Calculated properties

r2SCAN+rVV10 on r2SCAN geometries predicts that mode I cleavage on (001) in silicon dioxide (SiO2) [#136] (rutile structure, cleaved between atomic layers 1.33 Å apart, both surfaces terminated by Si and O) (remark: not checked against measurements) has an ideal work of separation W_sep to create two unrelaxed surfaces of 10.14 J m-2 and an ideal cleavage strength (rigid separation, estimated at the opening where the r2SCAN stress peaks) of 79.6 GPa.